We ran HSE06 on the tin–vacancy complex (Sn(Ga)–V(As)) in zinc-blende GaAs (remark: Sn_Ga–v_As(-1) can rearrange into a lower defect; Sn_Ga–v_As can rearrange into a lower defect) and found that its acceptor ionization energy (1-/0) is 0.90 eV and its E_c − ε(1-/0) is 0.45 eV.
When hydrogen at an interstitial site (H(i)) in orthorhombic BaThBr6 (space group Pmma) is calculated with HSE06, the ε(1-/1+) − E_v is 2.29 eV and the E_c − ε(1-/1+) is 1.71 eV.